Er-Mg-Ru compound Er2Mg2Ru (I4/mmm, tetragonal)
functional: r2SCAN
atomic volume: 23.1 Å^3/atom

Mg-Sn-Bi compound Mg8SnBi2 (C2/m, monoclinic)
functional: r2SCAN
atomic volume: 24.1 Å^3/atom